DFT results

formula; symmetry; case; expt.; method; result
Pb2NbO4; I4/mmm; -; -; PBEsol; electronic DOS in a window of about ±0.2 eV centered on the Fermi energy 0.389 states/eV per atom
c-In2O3; -; +1.5% (111) biaxial strain; unstrained In2O3 (cubic, Ia-3): band gap = 2.8 eV; LDA; calculated E_g (direct) 0.866 eV
PbPtMg2Sr; I4mm; -; -; HSE06; E_form -0.59 eV/atom
Sr2Ba2P2O; I4/mmm; +2% biaxial (001) strain at constant perpendicular cell length; -; HSE06; lowest ω_opt(Γ) (< 0 if imaginary) 46.43 cm^-1